Simulation summary

Crystal	Symmetry	Case	Functional	Remark	Result
clean Ge(001) 2×1	-	reaction SiH3CH3(g) → SiH2CH3* + H* (dissociative adsorption; SiH2CH3 goes to the P atom and H to the Ge atom) at the two atoms of one dimer (bare Ge and bare P), 2.56 nm² cell	transition-state theory on r2SCAN+rVV10	this method missed its lab check on barriers	log10 of the rate of crossing the barrier in s⁻¹ (from the gas at 1 Torr, per free site, 300 °C) 1.0; log10 of the rate of crossing the barrier in s⁻¹ (from the gas at 1 Torr, per free site, 400 °C) 1.1; log10 of the rate of crossing the barrier in s⁻¹ (from the gas at 1 Torr, per free site, 500 °C) 1.1; log10 of the rate constant of crossing the barrier in s⁻¹ (from the adsorbed state, 300 °C) 8.5; log10 of the rate constant of crossing the barrier in s⁻¹ (from the adsorbed state, 400 °C) 9.0; log10 of the rate constant of crossing the barrier in s⁻¹ (from the adsorbed state, 500 °C) 9.4
a-Al2O3-coated a-InGa3Zn2O8	-	O vacancy (charge +2; 6.5 Å into the amorphous InGa3Zn2O8 from the interface; nearest its centre are O at 1.5 Å, Ga at 2.0 Å and In at 2.4 Å) in a stack	PBEsol on HSE06 geometries	atoms' shifts narrowly missed their lab check; one small model of the interface; includes a wider rearrangement of the stack; atoms move off their sites	initial-state O 1s binding-energy shift caused by the defect (one atom 3.4 Å from the defect's centre, the higher in value of 2 sorts there) 0.49 eV; initial-state Zn 2p binding-energy shift caused by the defect (one atom 3.4 Å from the defect's centre) 0.80 eV; initial-state O 1s binding-energy shift caused by the defect (one atom 3.5 Å from the defect's centre, the 3rd highest in value of 3 sorts there) -0.09 eV; initial-state O 1s binding-energy shift caused by the defect (one atom 3.5 Å from the defect's centre, the 2nd highest in value of 3 sorts there) 0.21 eV; initial-state O 1s binding-energy shift caused by the defect (one atom 3.5 Å from the defect's centre, the highest in value of 3 sorts there) 0.39 eV
HfSiO4	No. 141	silver interstitial migration, path: the lowest for long-range travel along one line, charge 0	r²SCAN	a rival form or path lies close; the supercell may bias an open shell's anisotropy; not checked against measurements	slope of the migration barrier with tensile biaxial strain in the (001) plane 31 meV/%; slope of the migration barrier with tensile strain under uniaxial stress along [100] 15 meV/%
rearranged bare β-phase Si3N4(0001) after 4.0 replacements per nm² of 2 N by 3 O	-	1.50 nm² cell	HSE06//r2SCAN+rVV10	a rebuilt layer, which a real surface needn't reach	shift of the vacuum level from the unmodified surface (against the potential deep in the slab) 0.59 eV
Si	-	gold-bismuth pair (Au_Si–Bi_Si), charge -1, spin 1/2, about C1 symmetry, nucleus: Si with 4 Si at 2.36 to 2.37 Å, 3.81 Å from the atom with the most spin, mean of 2 alike	r2SCAN on HSE06 geometries	-	net spin on the atom (in its Voronoi cell) 0.032 electrons
polar orthorhombic (Pca21) Hf0.5Zr0.5O2 with Be on 3.12% of the cation sites and compensating vacancies on 1.56% of the O sites	-	clamped to the polar phase's (111) plane at -2% biaxial strain, in its own lowest orientation, one quasi-random Zr16Hf15BeO63 cell	HSE06 on r2SCAN+rVV10 geometries	not checked against measurements	highest filled level relative to the polar Pca21 film's (aligned at the anions) 0.00 eV; lowest empty level relative to the polar Pca21 film's (aligned at the anions) 0.00 eV
cluster of 4 tin atoms on an octahedrally coordinated (1T) HfS2 monolayer	-	unreacted with the surface	r2SCAN+rVV10	this method missed its lab check	energy of the heaped or upright form less the flat-lying form 1.19 eV
SiH3CH3* dissociating into SiH2CH3* and H* on Ru/Si-terminated RuSi (CsCl type) (110) precovered with 6.2 CO per square nanometre	-	0.97 nm² cell	harmonic transition-state theory on r2SCAN+rVV10//rev-vdW-DF2	the same calculation in rev-vdW-DF2 missed its lab check on clean surfaces' barriers; it may split as it lands	log10 of the forward rate constant in s⁻¹ (200 °C) 5.9; log10 of the forward rate constant in s⁻¹ (300 °C) 7.1; log10 of the forward rate constant in s⁻¹ (400 °C) 8.0
aqueous conversion of [As(H2PO4)2(OH)] (trigonal pyramidal, singlet, ligand bound by 2 phosphoryl O, protonated at phosphoryl O ×4) to [As(H2PO4)2(OH)(H2O)] (seesaw, singlet, ligand bound by 2 phosphoryl O, protonated at phosphoryl O ×4)	-	balanced by liquid water; ligand, in any protonation state: phosphate	r2SCAN-D4/SMD//B3LYP-D4 with no outer waters	not checked against measurements	standard Gibbs energy change at 25 °C 13.8 kJ/mol
(101) surface of α-cristobalite SiO2 with 4.9 Q³ silanols/nm²	-	band of the antisymmetric N-C stretch of CH2 bonded to C and N (mixed with the skeletal bend at CH2 bonded to two C; one mode per cell) at the reacting site after the step O-H* + SiMe3(NC4H8) → O-SiMe2(NC4H8)* + CH4, 1.6 nm² cell	GGA-PBEsol	not checked against measurements; the product may have lower forms	infrared intensity (per cell, field normal to the surface) 47 km/mol
Si(CH3)(OC(CH3)(CHC(CH3)(O))) adsorbed on Pt(111)	-	-	RPBE//rev-vdW-DF2	the same calculation in rev-vdW-DF2 missed its lab check	formation energy (against CH4(g), SiH4(g), H2O(g) and H2(g)) 5.07 eV
Co(0001) (clean surface)	-	surface Co atom (bonded to 9 Co, and to Cl of the adsorbate; 0.1 Å above the adsorbate-free surface's top heavy atom; one of 4 alike) beside intact adsorbed MoOCl4, coverage 1.19 per nm²	r2SCAN+rVV10	at best metastable, as a reacted form is lower	shortest bond length Co-Co 2.42 Å; longest bond length Co-Co 2.52 Å; bond length Co-Cl (to the adsorbate) 2.51 Å
zircon (ZrSiO4)	-	fluorine-phosphorus pair (F_O–P_Si), charge -1, spin 1/2, about C1 symmetry, nucleus: Zr with 1 F at 2.10 Å and 7 O at 2.17 to 2.33 Å, 3.47 Å from the atom with the most spin	r2SCAN on HSE06 geometries	not checked against measurements; this charge is never the stable one	quadrupole coupling eQVzz/h of ⁹¹Zr -33.6 MHz
H_i near the HfO2/GaAs(001) interface with Ga termination	-	0.7 Å into the amorphous HfO2 from interface 2, the lower cation-terminated (001) face of GaAs against HfO2, bonded to 1 O at charge +1, bonded to 1 O at charge -1	HSE	one site in one model; a metastable level; the H stays a proton, with its electrons on the stack's own atoms; this method missed its lab check	transition level above valence band of GaAs (0/-1) 1.09 eV; transition level below conduction band of GaAs (0/-1) 0.16 eV; transition level above valence band of amorphous HfO2 (0/-1) 3.28 eV; transition level below conduction band of amorphous HfO2 (0/-1) 2.27 eV
oxidative attack of aqueous H2O2, together with HCl, on the Ge–Si bond of the SiGe model cluster GeH2(OH)-SiH3	-	3 further explicit waters, etchant at 1 mol/L, its parts already together, multistep oxidation	ωB97M-V/SMD//B3LYP-D4	this method missed its lab check; the change with temperature is unreliable; ωB97M-V's barriers for Ge and SiGe are far above those from measured etch rates	Gibbs energy barrier at 80 °C (largest rise from the reactants or any minimum reached first) 96.3 kJ/mol; log10 of the Eyring rate per bond in s⁻¹ (80 °C, 1 mol/L of preassociated etchant) -1.4
a-InGaO (In:Ga = 1:2)	-	O atom (bonded to 1 In and 2 Ga; 2.58 Å from the defect) at interstitial H (charge -1; as H on metal; nearest metals In at 1.8 Å, In at 1.9 Å, Ga at 2.6 Å, Ga at 3.0 Å and Ga at 3.1 Å)	HSE06 on r2SCAN geometries	such values missed their lab check; a learned potential made the glass; usually not the lowest form at this charge; includes a lasting rearrangement of the glass	quadrupole coupling C_Q of ¹⁷O 5.24 MHz
ordered Hf0.5Zr0.5O2	No. 7	gallium-tungsten pair (Ga_Hf–W_Hf), polar orthorhombic phase, Hf and Zr in alternate (001) planes, charge +1, atom: O with 1 Ga at 2.07 Å, 1 W at 2.18 Å and 2 Zr at 2.18 to 2.39 Å, 2.1 Å from the defect	r2SCAN ΔSCF	such values missed their lab check	core-level O 1s binding-energy shift (relative to the same site in the perfect crystal) 0.05 eV; core-level O 1s binding-energy shift (relative to the mean over O's sites in the perfect crystal) 0.26 eV; initial-state part of the O 1s shift (relative to the same site in the perfect crystal) 0.37 eV; final-state (screening) part of the O 1s shift (relative to the same site in the perfect crystal) -0.32 eV
amorphous oxide with a metal composition of In:Ga:Zn = 1:1:4	-	Zn atom (bonded to 4 O; 3.24 Å from the defect) at an O vacancy (charge +2; the missing O was bonded to 1 In, 1 Ga and 2 Zn; nearest metals Zn at 2.1 Å, Zn at 2.3 Å, Ga at 2.3 Å, In at 2.6 Å and Ga at 2.9 Å)	HSE06 on r2SCAN geometries	such values missed their lab check; a learned potential made the glass	quadrupole coupling C_Q of ⁶⁷Zn -11.1 MHz
a-InGaO (In:Ga = 1:5)	-	Ga atom (bonded to 4 O; 3.50 Å from the defect) at interstitial H (charge -1; as a hydroxyl; nearest metals Ga at 2.2 Å, In at 2.6 Å, Ga at 2.8 Å, Ga at 2.8 Å and Ga at 3.1 Å)	r²SCAN	such values missed their lab check; a learned potential made the glass; metals trap two of the electrons, and in HSE06 such forms are almost never as stable as charge +1; includes a lasting rearrangement of the glass	quadrupole coupling C_Q of ⁷¹Ga 21.0 MHz; field-gradient asymmetry η 0.28
anatase-phase TiO2 in which 2 Y and 1 Mo replace Ti atoms in a cell of 16 formula units	-	lowest arrangement found, stress-free, space group P1	r2SCAN+rVV10	not checked against measurements	effective coordination number of Mo 5.3; largest displacement of Mo from its ideal site 0.33 Å; mean bond length of Y 2.208 Å; shortest bond of Y 2.116 Å; effective coordination number of Y 5.8; largest displacement of Y from its ideal site 0.08 Å
hydroxylated m-HfO2(001) surface at a bridging OH coverage of 7.6 nm⁻²	-	band of the Mo-O stretch of O bonded to Mo (one mode per cell) at the reacting site after the step O-H* + MoO2Cl2 → O-MoO2Cl* + HCl, 1.1 nm² cell	rev-vdW-DF2	not checked against measurements; the product may have lower forms	infrared intensity (per cell, field normal to the surface) 69 km/mol
CaMgSi2O6 (amorphous)	-	reaction Si-O + HF → Si-F + H-O of one molecule with one Si-O bond, at one 1.67 Å bond picked as typical, with the attacked Si bonded to 4 O, and the leaving O to 2 Si and 1 Ca at angles of 88° and 111° to the bond, in the product	r2SCAN+rVV10	a learned potential made the glass; other bonds change too	Bader charge of the attacked Si 3.20 e; Bader charge of the leaving O -1.51 e; Bader charge of the molecule's F -0.88 e; Bader charge of the transferred H 0.68 e
Ti	No. 194	kink in the close-packed ledges of alternating A and B character on the (0001) surface plane, unreconstructed, from the vicinal (-1 3 -2 18) surface with kinks 7.2 Å apart and terraces 9.0 Å wide, mean of the A and B steps	GGA-PBEsol	the same calculation in r2SCAN+rVV10 missed its lab check; not converged with the slab's thickness or the k-mesh	kink formation energy 111 meV; mean distance between thermal kinks (estimated at 25 °C for independent kinks) 11 nm; mean distance between thermal kinks (estimated at 200 °C for independent kinks) 2.5 nm; mean distance between thermal kinks (estimated at 400 °C for independent kinks) 1.3 nm
Zn on Ga's site with added H near the interface of Al2O3 on cation-terminated In0.5Ga0.5As(001)	-	3.4 Å into the In0.5Ga0.5As from interface 1, the upper cation-terminated (001) face of In0.5Ga0.5As against Al2O3	HSE	one site in one model; not checked against measurements	binding energy (positive if bound) relative to a free H atom (Fermi level at the VBM of In0.5Ga0.5As) 2.35 eV; binding energy (positive if bound) relative to a free H atom (Fermi level at mid-gap of In0.5Ga0.5As) 2.09 eV; binding energy (positive if bound) relative to a free H atom (Fermi level at the CBM of In0.5Ga0.5As) 1.83 eV
reaction Sc(acac)3* → Sc(acac)2* + acac* on Al/Sc-terminated Al3Sc(111) precovered with 3.4 C2H5 per nm²	-	2.03 nm² cell, acac: acetylacetonate	harmonic transition-state theory on optB88-vdW//rev-vdW-DF2	the same calculation in rev-vdW-DF2 missed its lab check on clean surfaces' barriers; DFT didn't follow the whole path; may be too fast, as any rise to the separated fragments isn't counted	log10 of the reaction probability per collision from the gas (300 °C, if the layer doesn't block it) -0.6
aqueous equilibrium [Cd(SO4)(H2O)5] + SO4²⁻ ⇌ [Cd(SO4)2(H2O)4]²⁻ + H2O	-	ligand, in any protonation state: sulfate	PBE0-D3(BJ)/SMD//B3LYP-D4 with no outer waters	the same calculation in ωB97M-V/SMD missed its lab check; the method's mean absolute error on like measurements is 10.0 log units	log10 of the binding constant at 25 °C 7.3
amorphous In-Ga-Zn oxide (In:Ga:Zn = 1:2:1)	-	O atom (bonded to 1 In and 2 Ga; to 3 Ga without the defect; 1.67 Å from the defect) at interstitial H (charge -1; as a hydroxyl; nearest metals In at 2.6 Å, In at 2.6 Å, Ga at 2.7 Å, Ga at 2.8 Å and Ga at 3.0 Å)	HSE06 on r2SCAN geometries	such values missed their lab check; a learned potential made the glass; metals trap two of the electrons, and in HSE06 such forms are almost never as stable as charge +1; includes a lasting rearrangement of the glass	quadrupole coupling C_Q of ¹⁷O -2.88 MHz
GaN	-	iron-magnesium pair (Fe_Ga–Mg_Ga), charge 0, Cs symmetry, atom: the defect's Mg, with 4 N as neighbours	r²SCAN	-	single-atom (Einstein) wavenumber (stiffest axis, with all other atoms held) 412 cm-1; single-atom (Einstein) wavenumber (middle axis, with all other atoms held) 385 cm-1; single-atom (Einstein) wavenumber (softest axis, with all other atoms held) 348 cm-1
bare cubic bixbyite In2O3(111)	-	band of the skeletal bend at Mo bonded to Cl and three O (mixed with the skeletal bend at In bonded to six O; one mode per cell) at the reacting site after the step MoO2Cl2 → MoO2Cl* + Cl*, 1.8 nm² cell	r2SCAN+rVV10	other bonds also changed, which the equation doesn't show; noisy force constants; the product may have lower forms	share of the named motion in the band 60 %
a-InZnO (In:Zn = 1:5)	-	O atom (bonded to 4 Zn; 2.79 Å from the defect) at two interstitial H from a split H2 (charge 0; as one H on metal and a hydroxyl; the metals nearest to either H are Zn at 1.6 Å, Zn at 2.4 Å, Zn at 2.5 Å, In at 2.6 Å and In at 2.7 Å)	LAK on r2SCAN geometries	such values missed their lab check; a learned potential made the glass; includes a lasting rearrangement of the glass	quadrupole coupling C_Q of ¹⁷O -0.81 MHz
GaF3(01-12) + 1 GaF3 unit	-	reaction Ga(NMe2)* + F* + Ga(NMe2)3(g) → Ga(NMe2)2* + GaF(NMe2)2(g) at the added Ga atom (originally bonded to 6 F), 2.01 nm² cell	HSE06-D3(BJ)//r2SCAN+rVV10	not checked against measurements; a state may be metastable	reaction energy of the ligand's uptake -0.99 eV
cubic ZnS (F-43m) with In/(In+Zn) = 3.12% (8.0×10²⁰ cm⁻³)	-	periodic array of neutral dopants, at the undoped r2SCAN lattice, no spin-orbit coupling	TASK on r2SCAN geometries	not checked against measurements	computed mean energy of the majority-spin In s level in the gap (above the valence band edge) 2.81 eV; computed bottom of the majority-spin In s level in the gap (above the valence band edge) 2.70 eV; computed top of the majority-spin In s level in the gap (above the valence band edge) 2.85 eV; filling of the majority-spin In s level in the gap 100 %; share on In of the majority-spin In s level in the gap 37 %